Ta2MoO8 in #35 (at 15 GPa) was studied in PBEsol, where its theoretical energy gap equals 1.4 eV. NbZrGe2O8 in #111 was studied in HSE06, where its theoretical energy gap equals 0.0 eV.